- CaMnO2 (P42/mmc, tetragonal): r2SCAN+U density 4.28 g/cm³, E_compound − E_competing phases 19 meV per atom
- Ge2SbTe2 (R3m, rhombohedral): r2SCAN+D4 calculated band gap 0.06 eV
- LiAl(SO4)2 (C2/m): r2SCAN meta-GGA density 2.90 g/cm³, E_compound − E_competing phases 18 meV per atom, E_coh per atom 4.82 eV per atom
- Ra2LaReO6 (Fm-3m): HSE06 hybrid DFT site magnetic moment (max.) 0.90 Bohr magnetons, J_s 0.00 T, E(lowest non-FM order) − E(FM) -20 meV per magnetic atom
- W3Os (Pm-3n, cubic): r2SCAN meta-GGA atomic volume 15.5 Å3/atom
- SnBrCl (P63mc, hexagonal): optB86b-vdW atomic volume 29.2 Å3/atom
- K2NiF5 (Immm, orthorhombic): r2SCAN+U atomic volume 15.5 Å3/atom
- P4S14 (P-1, triclinic): r2SCAN meta-GGA density 1.69 g/cm³, E_compound − E_competing phases 44 meV per atom, E_coh per atom 3.18 eV per atom